Simulation summary

[r²SCAN-D4//ωB97X-D3(BJ)] gaseous ZrCl(NH2)2, name: diamidochlorozirconium (remark: not checked against measurements): vertical ionization energy = 6.50 eV, adiabatic ionization energy = 6.41 eV, vertical electron affinity = 0.18 eV, adiabatic electron affinity = 0.30 eV, anion vertical detachment energy = 0.43 eV
[DD-PBE0 on HSE06 geometries] 4H-SiC (P63mc), Ti on Si's site next to a vacancy of C, 4H polytype, charge -1, spin 1/2, on the hexagonal site of C and the quasi-cubic site of Si, about Cs symmetry, nucleus: Ti with 3 C at 2.07 to 2.19 Å and 1 Si at 2.63 Å, part of the defect and with the most spin: net spin on the atom (in its Voronoi cell) = 0.308 electrons
[rev-vdW-DF2] CH2CCH2 adsorbed on Ir(211) (remark: this method missed its lab check on binding energies): harmonic free energy of adsorption at 10 Pa (200 °C) = -1.63 eV, harmonic free energy of adsorption at 10 Pa (300 °C) = -1.35 eV, harmonic free energy of adsorption at 10 Pa (400 °C) = -1.07 eV
[HSE06] zincblende BN, C(i), in the lowest-energy configuration along its migration path (remark: a rival form or path lies close; not checked against measurements): relaxation volume (charge 0) = 11.3 Å³
[transition-state theory on ωB97M(2)//PBE0-D3(BJ)] gas-phase reaction SnCl3(NMe2) → SnHCl3 + MeN=CH2 (remark: not checked against measurements): log10 of the high-pressure rate constant in s⁻¹ (200 °C) = -14.7, log10 of the high-pressure rate constant in s⁻¹ (300 °C) = -9.8, log10 of the high-pressure rate constant in s⁻¹ (400 °C) = -6.3
[scalar-relativistic r²SCAN] isolated neutral Te–Pb atom pair, unrestricted formalism, lowest electronic state obtained: net number of unpaired spins (1.6 Å apart) = 0.00, net number of unpaired spins (1.8 Å apart) = 0.00, net number of unpaired spins (2 Å apart) = 0.00, net number of unpaired spins (2.2 Å apart) = 0.00, net number of unpaired spins (2.4 Å apart) = 0.00
[optB88-vdW//rev-vdW-DF2] hexagonal Ni3N (remark: not checked against measurements): harmonic enthalpy of formation at 298 K (from solid Ni and N2 gas at 1 bar) = -0.016 eV/atom
[ωB97M-V//ωB97X-D3(BJ)] gaseous Cr(OH)⁻, anion of: hydroxochromium: ground-state spin multiplicity = 5
[r²SCAN-D4//ωB97X-D3(BJ)] the gas-phase dissociative ionization e⁻ + HCl → Cl + H⁺ + 2 e⁻ (remark: not checked against measurements): thermochemical threshold energy at 0 K = 17.96 eV
[RPBE] rhombohedral NbLiO3 (R3c), LiNbO3-type, uniaxial tension along [0001], other stress components relaxed: true tensile stress (at 1% tensile strain) = 1.69 GPa, true tensile stress (at 2.5% tensile strain) = 4.14 GPa, true tensile stress (at 5% tensile strain) = 7.93 GPa, true tensile stress (at 7.5% tensile strain) = 11.2 GPa, true tensile stress (at 10% tensile strain) = 14.0 GPa
[harmonic transition-state theory on optB88-vdW//rev-vdW-DF2] SiHCl2* ⟶ SiHCl* + Cl* at the Si-terminated (011) facet of PtSi (lattice constants b < a < c) (remark: the same calculation in rev-vdW-DF2 missed its lab check on barriers; no saddle was found on the path): log10 of the forward rate constant in s⁻¹ (200 °C) = 9.4, log10 of the forward rate constant in s⁻¹ (300 °C) = 10.1, log10 of the forward rate constant in s⁻¹ (400 °C) = 10.6, log10 of the backward rate constant in s⁻¹ (300 °C, per site at unit coverages) = 7.7
[HSE06 on r²SCAN+rVV10 geometries] h-BN-like Al0.67Sc0.33N with 16.7% La substitution on the cation sublattice, layers constrained to be planar, in-plane cell vectors of the wurtzite phase's (0001) plane scaled by -1% biaxial strain, one special quasi-random Al24Sc16La8N48 cell (remark: not checked against measurements): highest filled level relative to the wurtzite film's (aligned at the anions) = 0.42 eV, lowest empty level relative to the wurtzite film's (aligned at the anions) = -0.54 eV
[r²SCAN+rVV10] RuCp2 adsorbed on amorphous SiO2 with 4.1 OH per nm², coverage 0.69 per nm², intact (remark: this method missed its lab check; one small patch, and a learned potential made the glass; the surface is metastable, as it has a lower form): adsorption energy (negative if bound) = -1.01 eV
[LAK on r²SCAN geometries] amorphous InGaZnO4 generated with a cooling rate of 270 K/ps, O atom (bonded to 2 In and 1 Ga; 3.88 Å from the defect) at interstitial H (charge -1; as a hydroxyl; nearest metals Ga at 2.4 Å, In at 2.5 Å, Zn at 2.6 Å, In at 2.7 Å and Zn at 2.7 Å) (remark: such values missed their lab check; a learned potential made the glass; it may ionize in a larger cell; metals trap two of the electrons, and in HSE06 such forms are almost never as stable as charge +1; includes a lasting rearrangement of the glass): quadrupole coupling C_Q of ¹⁷O = 4.97 MHz
[rev-vdW-DF2] ethyl thiol on an unpassivated tungsten (110) surface, non-dissociative adsorption, θ = 0.88 nm⁻² (remark: the same calculation in r2SCAN+rVV10 missed its lab check; at best metastable, as a reacted form is lower in r2SCAN+rVV10): adsorption energy (negative if bound) = -1.76 eV
[B3LYP-D4/C-PCM with no outer waters] aqueous [Ce(HO2)(H2O)7]³⁺, distorted capped square antiprismatic, singlet, ligand bound by 1 O and 1 OH, protonated at coordinated O; ligand, in any protonation state: peroxide: bond length from Ce to the ligand's O = 2.157 Å, bond length from Ce to the ligand's OH = 2.484 Å, shortest bond length from Ce to water = 2.459 Å, longest bond length from Ce to water = 2.529 Å
[binary-encounter-Bethe (BEB) theory on Hartree-Fock orbitals with an ωB97M-V threshold] gaseous SiH2I2, name: diiodosilane (remark: not checked against measurements): electron-impact ionization rate coefficient (Maxwellian electrons, kT = 2 eV) = 6.3e-16 m³/s, electron-impact ionization rate coefficient (Maxwellian electrons, kT = 3 eV) = 4.8e-15 m³/s, electron-impact ionization rate coefficient (Maxwellian electrons, kT = 5 eV) = 2.8e-14 m³/s, electron-impact ionization rate coefficient (Maxwellian electrons, kT = 10 eV) = 1.2e-13 m³/s
[a mean-field microkinetic model on r²SCAN+rVV10//rev-vdW-DF2 (worse than guessing on published processes)] thermal ALD of Al3Sc on Al/Sc-terminated Al3Sc(111) from Sc(Me-amd)3, then AlCl3, then H2, doses: 10 Pa for 2 s then 100 Pa for 10 s then 100 Pa for 10 s, with 5 s purges, Me-amd: N,N'-dimethylacetamidinate (remark: this model missed its lab check; the precursor already loosens a ligand as it lands; the model has no sink for the precursor's carbon, so any that stays limits growth; saturation is unsure, as dense layers rebuild the surface; no growth of Al3Sc, with solid AlN favoured; that may be false, as this functional puts deposition too far uphill; not yet steady): net Al growth per cycle (300 °C) = -0.0088 atoms/nm², net Sc growth per cycle (300 °C) = 0.00 atoms/nm²
[r²SCAN] Σ3 (55-1)/(117)[1-10] asymmetric tilt grain boundary in rock-salt TiC: shortest C-C distance = 1.39 Å, shortest C-Ti distance = 2.01 Å, shortest Ti-Ti distance = 2.85 Å
[optB86b-vdW] antiparallel-stacked HfSe2 bilayer (interlayer sliding, AbC AcB → AbC BaC), biaxial strain of -2%, stacking sequence read from the bottom up, capital letters denote anions (remark: not checked against measurements; rough, as the gap is nearly or fully closed; sensitive to the choice of valence shells): energy of a shear domain wall (Frenkel-Kontorova model) = 0.656 eV/nm, energy of a tensile domain wall (Frenkel-Kontorova model) = 1.051 eV/nm, width of a tensile domain wall (Frenkel-Kontorova model) = 7.27 nm
[scalar-relativistic Hartree-Fock] an isolated pair of neutral Rb and Bi atoms, lowest electronic state found, classical scattering by the repulsive part of the potential, by centre-of-mass energy (remark: not checked against measurements): momentum-transfer cross section (at 100 eV) = 6.00 Å², momentum-transfer cross section (at 300 eV) = 3.69 Å², momentum-transfer cross section (at 1000 eV) = 2.06 Å², momentum-transfer cross section (at 3000 eV) = 1.12 Å²
[PBE0-D3(BJ)] gas-phase reaction TiCl3(NEt2) → TiCl3 + NEt2 (remark: not checked against measurements): bond dissociation enthalpy at 298 K = 289.1 kJ/mol, reaction entropy at 298 K and 1 bar = 182 J/(mol K)
[r²SCAN-D4//ωB97X-D3(BJ)] gas-phase dissociative electron attachment e⁻ + BH(NMe2)2 → B(NMe2)2⁻ + H (remark: not checked against measurements): thermochemical threshold energy at 0 K = 4.50 eV
[r²SCAN-D4//ωB97X-D3(BJ)] gas-phase DEA reaction InH2(NH3) + e⁻ → InH(NH3) + H⁻ (remark: not checked against measurements): thermochemical threshold energy at 0 K = 1.09 eV
[LDA] rutile TiO2 codoped with 1 Ba_Ti and 2 F_O per 16 f.u., lowest-energy configuration found, relaxed to zero stress, space group P1, parent rutile axes with a ≤ b (remark: not checked against measurements; the rutile cell is partly reconstructed; the rutile cell can't hold a distortion that may lower it): lattice constant a = 4.596 Å, lattice constant b = 4.620 Å, lattice constant c = 2.993 Å, volume per formula unit = 31.78 Å³, largest deviation of a cell angle from 90° = 0.7 degrees
[r²SCAN+rVV10//rev-vdW-DF2] the reaction CH2CHCHCH2O* → CH2CHCHCH2* + O* on Rh(211) (remark: the same calculation in rev-vdW-DF2 missed its lab check; the slab's lower magnetic state isn't used): activation barrier from the adsorbed reactant = 0.86 eV
[ωB97M-V/SMD//B3LYP-D4 with 12 explicit outer waters] aqueous half-reaction [WO3(OH)]⁻ + 2 H2O + H⁺ + e⁻ ⇌ [WO(OH)4(H2O)]⁻ (remark: the method's mean absolute error on like measurements is 0.19 V): standard reduction potential vs SHE = -0.41 V
[r²SCAN-D4//PBE0-D3(BJ)] gas-phase reaction ZnMe(OH) → ZnMe + OH (remark: not checked against measurements): bond dissociation enthalpy at 298 K = 417.0 kJ/mol
[rev-vdW-DF2] the reaction MoH2(cyclo[C(CHCH3)CHCHCHCH])(EtCp)* → MoH2(EtCp)* + cyclo[C(CHCH3)CHCHCHCH]* on Mo(110): Mo-C distance in the transition state (breaking bond) = 2.99 Å, magnitude of the transition state's imaginary frequency (rigid slab) = 68 cm-1, net Bader charge on the adsorbate in the transition state = -1.71 e, zero-point correction to the forward barrier = 0.01 eV
[B2GP-PLYP-D3(BJ)//ωB97X-D3(BJ)] gas-phase dissociative ionization e⁻ + Ti(SiH3)(OMe)3 → Ti(OMe)3⁺ + SiH3 + 2 e⁻ (remark: not checked against measurements): thermochemical threshold energy at 0 K = 8.61 eV
[HSE06] wurtzite GaN with Sc on 20.8% of the cation sites, stress-free, one quasi-random Ga38Sc10N48 cell (remark: not checked against measurements): electromechanical coupling kt² = 5.0 %
[r²SCAN] amorphous 1:1:2 indium-gallium-zinc oxide, Zn atom (bonded to 4 O at 1.91 to 2.03 Å), defect-free, melt-quenched sample 5 (remark: such values missed their lab check; a learned potential made the glass): quadrupole coupling C_Q of ⁶⁷Zn = 17.8 MHz, field-gradient asymmetry η = 0.15